melt-quenched amorphous (SnO<sub>2</sub>)<sub>0.857</sub>(Ga<sub>2</sub>O<sub>3</sub>)<sub>0.091</sub>(In<sub>2</sub>O<sub>3</sub>)<sub>0.051</sub> was studied in DFT (r2SCAN) (remark: a learned potential made the glass), where its static relative permittivity equals 13.2.

amorphous Si35Ge28Sb7Te30 was studied in DFT (r2SCAN) (remark: a learned potential made the glass), where its static relative permittivity equals 19.1.